Q: What does r²SCAN+U give for Ca2V3O8 (space group No. 12)?
A: The u_rms(Ca) along a at 298 K is 0.074 Å, the r.m.s. amplitude of vibration of calcium parallel to the b axis at 298 K is 0.078 Å, the u_rms of Ca along c at 298 K is 0.085 Å, the u_rms(V) along a at 298 K is 0.075 Å, the r.m.s. amplitude of vibration of vanadium parallel to the b axis at 298 K is 0.072 Å and the u_rms of V along c at 298 K is 0.065 Å.

Task: estimate the r²SCAN result for RuP2O7 (space group P-1) (at 300 K).
Answer: intragrain lattice thermal conductivity along a for a grain size of 100 nm 6.4 W/(m·K), phonon thermal conductivity in the b direction inside one 100 nm grain 5.2 W/(m·K) and lattice thermal conductivity κL of an individual 100 nm crystallite along the c axis 4.4 W/(m·K)

Task: estimate the HSE06 with spin–orbit coupling result for CuScTe2 (space group No. 160).
Answer: intrinsic carrier concentration ni at room temperature 7.1e+15 cm^-3, intrinsic carrier concentration ni at T = 600 K 1.1e+18 cm^-3 and intrinsic carrier concentration ni at T = 900 K 7.8e+18 cm^-3

Task: estimate the HSE06 with spin–orbit coupling result for positive charge carriers (holes) in lithium cadmium borate (LiCdBO3) (space group No. 2).
Answer: thermoelectric power at 900 K and a carrier density of 1e+18 cm⁻³ 843 uV/K, thermoelectric power at 900 K and a carrier density of 1e+19 cm⁻³ 644 uV/K, thermoelectric power at 900 K and a carrier density of 1e+20 cm⁻³ 446 uV/K and thermoelectric power at 900 K and a carrier density of 1e+21 cm⁻³ 246 uV/K

Q: What does r²SCAN+rVV10 give for CdSnSbAs (space group No. 9) (at a temperature of 300 K)?
A: The κ_lat is 5.0 W/(m·K), the lattice thermal conductivity κ_pure of isotopically pure material is 5.1 W/(m·K), the κL at 100 nm grain size is 2.2 W/(m·K), the phononic thermal diffusivity is 3.9 mm²/s, the isochoric heat capacity per unit volume is 1.28 MJ/(m³ K) and the heat-capacity-weighted anharmonic linewidth-to-frequency ratio in percent is 1.8.

Q: What does r²SCAN give for NiRuSe4 (space group No. 14) (at a temperature of 300 K)?
A: The phonon frequency below which 50% of the heat is carried is 86 cm^-1 and the phonon frequency below which 90% of the heat is carried is 150 cm^-1.

Task: estimate the HSE06 with spin–orbit coupling result for CdZnTe2 (space group Cm).
Answer: thermopower of the undoped material at 900 K assuming DOS-proportional scattering -878 uV/K

Q: What does r²SCAN give for YMgRh4In2 (space group No. 123)?
A: The mean force-constant self-term for Y is 169 N/m, the mean force-constant self-term for Mg is 96 N/m, the mean force-constant self-term for Rh is 124 N/m and the mean force-constant self-term for In is 150 N/m.